With HSE, we obtain for CSi in Imm2 a calculated smallest valence-to-conduction band gap at the same k-point of 2.545 eV. Measurements on CSi (3C, F-43m) find a smallest direct gap of 6.0 eV (298 K).
With r²SCAN, we obtain for AuTa4 in I4/m (+2% equibiaxial strain in (110), other strain components zero) an electronic density of states near the Fermi level (within about 0.2 eV) of 0.861 states/eV per atom, a strain energy of 19.41 meV per atom and a mean in-plane stress σ_∥ (positive = tensile) of 8.258 GPa.